r2SCAN+rVV10 gives Mg3(PO4)2·8H2O [C2/c] a formation energy of -1.73 eV/atom.